Computed values

Task: estimate the MS2 result for Au$_{6}$InSr$_{2}$ (Fm$\bar{3}$m) (remark: doubtful).
Answer: mean density of states in a window of roughly ±0.2 eV centred on E$_{F}$ 0.246 states/eV per atom

Experimentally, unstrained AuIn (phase not stated) has a band gap of 0 eV (a metal, no gap).
Q: What does rev-vdW-DF2 give for AuIn (Pnma) (+3.6% uniaxial strain along [100])?
A: The calculated E$_{gap}$ is 0.00 eV.

Task: estimate the PBEsol result for Ca$_{4}$MgSr (P4/mmm).
Answer: compression modulus 18 GPa

Experiment gives unstrained LiTaO3 (R3c) a band gap of 4.7 eV.
Task: estimate the r2SCAN0 result for LiNbO3-type lithium metatantalate (+2% uniaxial deformation along [1$\bar{1}$00]).
Answer: calculated E$_{gap}$ 6.32 eV

Q: What does optB88-vdW give for Tl₂BaPtO₄ (I4̄m2, #119) (lattice fixed to that of K₂BaPtO₄) (remark: doubtful: a missing or small moment may come from starting with too little spin, or none)?
A: The mean density of states in a window of roughly ±0.2 eV centred on E$_{F}$ is 1.259 states/eV per atom.

Q: What does r2SCAN+rVV10 give for Ge$_{2}$Sb$_{4}$SeTe$_{7}$ (Pm) ([010]–[001] shear strain: +3.38%)?
A: The calculated direct gap E$_{g}$,dir is 0.302 eV.

Q: What does HISS give for Ti5Ru3 (P4/mmm)?
A: The mean density of states in a window of roughly ±0.2 eV centred on E$_{F}$ is 0.490 states/eV per atom, the arithmetic mean of the Voigt and Reuss shear moduli is 118.0 GPa, the Hill-averaged Young's modulus is 297.8 GPa, the C$_{11}$ is 438.3 GPa, the C$_{12}$ is 87.09 GPa and the C$_{13}$ is 115.4 GPa.

Measurements on unstrained CdSnP2 (I-42d) find an electron mass of 0.035 m_e (density-of-states).
Task: estimate the AK13 result for chalcopyrite cadmium tin diphosphide (I$\bar{4}$2d) ([110]–[001] shear strain: +1.8%).
Answer: CBM effective mass 0.15 mₑ

Task: estimate the TM result for As$_{4}$Cd$_{2}$InV (I$\bar{4}$) (+1.5% biaxial strain parallel to (001)).
Answer: mean density of states in a window of roughly ±0.2 eV centred on E$_{F}$ 0.117 states/eV per atom

Q: What does vdW-DF2 give for CGe$_{2}$Ni$_{2}$Y$_{2}$ (C2/m)?
A: The mean density of states in a window of roughly ±0.2 eV centred on E$_{F}$ is 0.657 states/eV per atom.

Q: What does PBEsol give for MoNb$_{5}$Sn$_{2}$ (P$\bar{4}$m2) (-1% biaxial strain parallel to (001))?
A: The mean atomic volume is 17.6 Å^3/atom.

Task: estimate the PET-OMat-S (machine-learned potential) result for NbO$_{6}$Sr$_{2}$Ti (Fm$\bar{3}$m).
Answer: compression modulus 166 GPa